Calculated properties

formula  system  functional  remark  result
α-Al2O3(0001), hydroxylated, 15.3 bridging OH groups/nm²  reaction O-AlMe2* + N2O → O-AlMe(OMe)* + N2 (oxidant's insertion; following O-H* + AlMe3 → O-AlMe2* + CH4; the grafted Al is bonded to one O and one OH of the surface), 1.37 nm² cell  r2SCAN+rVV10  -  R(Al-O) in the transition-state geometry, new bond 1.95 Å; R(C-O) in the transition-state geometry, new bond 2.25 Å; R(Al-C) in the transition-state geometry, bond broken 2.16 Å; R(O-N) in the transition-state geometry, bond broken 1.43 Å; lower bound on the magnitude of the imaginary frequency at the transition state 692 cm^-1
OH-terminated α-cristobalite SiO2(101), 4.9 single SiOH/nm²  reaction O-AlEt2* + O3 → O-AlEt(OOOEt)* (oxidant's insertion; following O-H* + AlEt3 → O-AlEt2* + C2H6; the grafted Al is bonded to one O and one OH of the surface), 1.63 nm² cell  r2SCAN+rVV10  its electronic state is in doubt  R(Al-O) in the transition-state geometry, new bond 1.97 Å; R(C-O) in the transition-state geometry, new bond 2.94 Å; R(Al-C) in the transition-state geometry, bond broken 2.06 Å; lower bound on the magnitude of the imaginary frequency at the transition state 55 cm^-1